Calculated properties

1. CdBrI in No. 115: PBE+D3(BJ) shear modulus (Hill average) 5.39 GPa, Young's modulus (Hill average) 14.31 GPa, elastic constant C11 32.06 GPa, elastic constant C12 4.48 GPa, elastic constant C13 10.76 GPa